At the r2SCAN level, orthorhombic In₂Mo₃O₁₂ (remark: has imaginary modes) shows a highest phonon frequency ω_max of 1009 1/cm and a maximum longitudinal phonon frequency at the Gamma point of 1009 1/cm.

According to r2SCAN, BaMg₃N₄Ti in Cm has a highest phonon frequency ω_max of 783 1/cm, a maximum longitudinal phonon frequency at the Gamma point of 783 1/cm, an average phonon frequency of 365 1/cm, a Debye temperature θ_D from the average phonon frequency of 700 K, a largest phonon DOS gap of 6 1/cm and a phonon zero-point energy E_ZP of 67.9 meV per atom.

According to r2SCAN, Pt₂RbS₃ in R3̄m has a highest phonon frequency ω_max of 366 1/cm, an average phonon frequency of 202 1/cm, a Debye temperature θ_D from the average phonon frequency of 387 K, a largest phonon DOS gap of 83 1/cm, a phonon zero-point energy E_ZP of 37.5 meV per atom and a gravimetric heat capacity at constant volume (298 K) of 0.237 J/(g K).

According to r2SCAN, MoS₈V₄ in P6₃/mmc (remark: may be too low, without LO-TO splitting) has a highest phonon frequency ω_max of 449 1/cm.

At the r²SCAN+rVV10 level, CdZnTeSe in R3m shows a highest phonon frequency ω_max of 230 1/cm, a maximum longitudinal phonon frequency at the Gamma point of 230 1/cm, an average phonon frequency of 127 1/cm, a Debye temperature θ_D from the average phonon frequency of 243 K, a largest phonon DOS gap of 0 1/cm and a phonon zero-point energy E_ZP of 23.6 meV per atom.

At the r²SCAN+rVV10 level, BiAlTe3 in P21/m shows a highest phonon frequency ω_max of 395 1/cm.

At the r2SCAN level, BiIrO₄ in C2/c (remark: may be too low, without LO-TO splitting) shows a highest phonon frequency ω_max of 743 1/cm.

At the r²SCAN+rVV10 level, Se₄Sn₃ in R3̄m shows a highest phonon frequency ω_max of 203 1/cm, an average phonon frequency of 109 1/cm, a Debye temperature θ_D from the average phonon frequency of 210 K, a largest phonon DOS gap of 16 1/cm, a phonon zero-point energy E_ZP of 20.3 meV per atom and a gravimetric heat capacity at constant volume (298 K) of 0.253 J/(g K).

At the r2SCAN level, CsLuW2O8 in P2/c shows a highest phonon frequency ω_max of 981 1/cm, an average phonon frequency of 358 1/cm, a Debye temperature θ_D from the average phonon frequency of 688 K, a largest phonon DOS gap of 74 1/cm, a phonon zero-point energy E_ZP of 66.7 meV per atom and a gravimetric heat capacity at constant volume (298 K) of 0.282 J/(g K).

At the r²SCAN+rVV10 level, Cd₃Mg₂Se₅ in I4̄m2 shows a highest phonon frequency ω_max of 320 1/cm, an average phonon frequency of 151 1/cm, a Debye temperature θ_D from the average phonon frequency of 291 K, a largest phonon DOS gap of 57 1/cm, a phonon zero-point energy E_ZP of 28.2 meV per atom and a gravimetric heat capacity at constant volume (298 K) of 0.302 J/(g K).

At the r²SCAN+U level, FeNd₃O₆ in Cmc2₁ shows a highest phonon frequency ω_max of 656 1/cm, a maximum longitudinal phonon frequency at the Gamma point of 650 1/cm, an average phonon frequency of 306 1/cm, a Debye temperature θ_D from the average phonon frequency of 588 K, a largest phonon DOS gap of 19 1/cm and a phonon zero-point energy E_ZP of 57.0 meV per atom.

At the r²SCAN+rVV10 level, Cl₁₀K₄ORu₂ in I4/mmm shows a highest phonon frequency ω_max of 959 1/cm, a maximum longitudinal phonon frequency at the Gamma point of 959 1/cm, an average phonon frequency of 191 1/cm, a Debye temperature θ_D from the average phonon frequency of 367 K, a largest phonon DOS gap of 437 1/cm and a phonon zero-point energy E_ZP of 35.5 meV per atom.

According to r2SCAN, Ca₄IrO₆ in R3̄c (remark: may be too low, without LO-TO splitting) has a highest phonon frequency ω_max of 645 1/cm.

At the r²SCAN+U level, Ni2Mn3O8 in C2/m shows a highest phonon frequency ω_max of 736 1/cm, a maximum longitudinal phonon frequency at the Gamma point of 723 1/cm, an average phonon frequency of 418 1/cm, a Debye temperature θ_D from the average phonon frequency of 802 K, a largest phonon DOS gap of 0 1/cm and a phonon zero-point energy E_ZP of 77.8 meV per atom.

At the r²SCAN+rVV10 level, FeSe₂Tl in C2/m shows a highest phonon frequency ω_max of 314 1/cm, an average phonon frequency of 127 1/cm, a Debye temperature θ_D from the average phonon frequency of 243 K, a largest phonon DOS gap of 14 1/cm, a phonon zero-point energy E_ZP of 23.6 meV per atom and a gravimetric heat capacity at constant volume (298 K) of 0.228 J/(g K).

At the r2SCAN level, S₆Sc₃Sn in R3̄ shows a highest phonon frequency ω_max of 388 1/cm, a maximum longitudinal phonon frequency at the Gamma point of 388 1/cm, an average phonon frequency of 210 1/cm, a Debye temperature θ_D from the average phonon frequency of 404 K, a largest phonon DOS gap of 0 1/cm and a phonon zero-point energy E_ZP of 39.1 meV per atom.